DFT results

single Cd atom on freestanding 1H-WS<sub>2</sub> monolayer with one S vacancy in the top S layer, adsorption minimum, atom coming from beneath the sheet | r2SCAN+rVV10 | Cd Bader charge: 0.09 e | Cd magnetic moment (Hirshfeld): 0.00 μ_B | total magnetisation: 0 μ_B | minimum Cd–S distance: 3.42 Å
C [Fd-3m], in shear on (001) along [110], other stresses relaxed | PBEsol (remark: past the first instability in r2SCAN) | τ<sub>true</sub> at shear strain γ = 21%: 95.8 GPa | τ<sub>true</sub> at shear strain γ = 22%: 96.2 GPa | τ<sub>true</sub> at shear strain γ = 22.8%: 95.6 GPa
amorphous InGaZnO<sub>4</sub>, Zn atom (bonded to 5 O; 3.78 Å from the defect) at interstitial H (charge -1; as H on metal; nearest metals In at 1.8 Å, In at 2.0 Å, Ga at 3.0 Å, Ga at 3.0 Å and In at 3.1 Å) | LAK on r2SCAN geometries (remark: such values missed their lab check; a learned potential made the glass; usually not the lowest form at this charge; includes a lasting rearrangement of the glass) | ⁶⁷Zn C_Q: -20.7 MHz
gas-phase ligand exchange Mo(CH2CHCH2)Cp(CO)2 + Zn(C2H5)2 → Mo(C2H5)Cp(CO)2 + Zn(CH2CHCH2)(C2H5) | transition-state theory with Eckart tunneling on PW6B95-D3(BJ)//ωB97X-D3(BJ) (remark: not checked against measurements) | base-10 logarithm of the limiting high-pressure rate constant k<sub>∞</sub> in cm³ molecule⁻¹ s⁻¹ at 100 °C: -32.2 | base-10 logarithm of the limiting high-pressure rate constant k<sub>∞</sub> in cm³ molecule⁻¹ s⁻¹ at 200 °C: -28.9 | base-10 logarithm of the limiting high-pressure rate constant k<sub>∞</sub> in cm³ molecule⁻¹ s⁻¹ at 300 °C: -26.7 | base-10 logarithm of the limiting high-pressure rate constant k<sub>∞</sub> in cm³ molecule⁻¹ s⁻¹ at 400 °C: -25.1
methylated amorphous SiO2 (a model of SiOCH), with 2.8 Si-CH3 and 1.4 OH per nm², NH3 adsorbed on a full inhibitor layer of bis(dimethylamino)dimethylsilane (bound by SiMe2(NMe2)2 + H* → SiC4H12N* + C2H7N; 0.7 per nm²), 1.45 nm² cell | transition-state theory on ωB97M-V//r2SCAN+rVV10 (remark: r2SCAN+rVV10 missed its lab check on layers' densities and losses; one patch of a glass that a learned potential made; the slab may have a lower form) | Arrhenius parameter E<sub>a</sub> of molecular desorption at 250 °C: 0.25 eV | decadic logarithm of the molecular desorption rate constant in s⁻¹ at 150 °C: 11.1 | decadic logarithm of the molecular desorption rate constant in s⁻¹ at 250 °C: 11.7 | decadic logarithm of the molecular desorption rate constant in s⁻¹ at 350 °C: 12.0 | decadic logarithm of the molecular desorption rate constant in s⁻¹ at 450 °C: 12.3
bare Co(0001), surface Co atom (bonded to 9 Co, and to 3 C of the adsorbate; 0.3 Å above the adsorbate-free surface's top heavy atom) beside intact adsorbed hexafluorobutadiene, coverage 1.19 per nm² | r2SCAN ΔSCF on r2SCAN+rVV10 geometries (remark: its lab check passed, but had no case like this; its calibration, in a metal, may not carry over; about the mean of a spin-split line) | Co 2p3/2 core-level binding energy (CLBE, Fermi-level reference, aligned to one measured peak): 778.52 eV
CH<sub>3</sub>CH/Ru(10-11) adsorption system | rev-vdW-DF2 (remark: some starts fell apart, so it may be short-lived) | shortest interfacial C–Ru bond, adsorbate C to surface Ru: 2.06 Å | shortest interfacial H–Ru bond, adsorbate H to surface Ru: 1.76 Å | maximum C-H bond length within the adsorbate: 1.25 Å | length of the C–C bond in the adsorbed state: 1.52 Å
gas-phase dissociative ionization e⁻ + AlMe2(NSi2H6) → AlMe2⁺ + NSi2H6 + 2 e⁻ | ωB97M-V//ωB97X-D3(BJ) (remark: not checked against measurements) | thermodynamic energy threshold E<sub>thr</sub> at 0 K: 11.03 eV
amorphous Ta2O5 with 4.7 OH per nm², reaction [C5H7O2]* + HfCl4 → Cl* + [C5H7O2]HfCl3* at a full inhibitor layer of acetylacetone (enol) (bound by Hacac + OH* → C5H7O2* + H2O; 3.1 per nm²), 1.27 nm² cell | HSE06-D3(BJ)//r2SCAN+rVV10 (remark: not checked against measurements; in the adsorbed product the ligand only bridges to the surface; one patch of a glass that a learned potential made; the slab has a lower form) | reaction energy to the adsorbed products, relative to the separated reactants: -1.32 eV
formation of the SiBrI⁺/F⁻ ion pair in electron collisions with free SiFBrI molecules | PBE0-D3(BJ)//ωB97X-D3(BJ) (remark: not checked against measurements) | thermodynamic energy threshold E<sub>thr</sub> at 0 K: 10.26 eV
formation of the AlHF⁺/Cl⁻ ion pair in electron collisions with free AlHFCl molecules | B2GP-PLYP-D3(BJ)//ωB97X-D3(BJ) (remark: not checked against measurements) | thermodynamic energy threshold E<sub>thr</sub> at 0 K: 9.25 eV
nickel monosilicide [Pnma, no. 62], Ag diffusing by the vacancy mechanism, substitutional on the Si site, paired with a Si vacancy, b < a < c setting | PBEsol on r2SCAN geometries (remark: not checked against measurements) | E<sub>b</sub>(solute–vacancy), with E<sub>b</sub> > 0 for attraction: 0.00 eV